Calculated properties

Calculations on Mg3Y3AuSi2 (P-62m) with rSCAN yield a density of states N(E) averaged over approximately EF ± 0.2 eV of 0.245 states/eV per atom. Calculations on Ge2Sn4SiC (Amm2) with r2SCAN yield a density of states N(E) averaged over approximately EF ± 0.2 eV of 0.154 states/eV per atom. With vdW-DF3-opt2, we obtain for TiRh5 (Cmmm) (at p = 15 GPa) a density of states N(E) averaged over approximately EF ± 0.2 eV of 1.017 states/eV per atom. Calculations on RhCu2Mg3 (P4/mmm) with rVV10 yield a density of states N(E) averaged over approximately EF ± 0.2 eV of 0.344 states/eV per atom.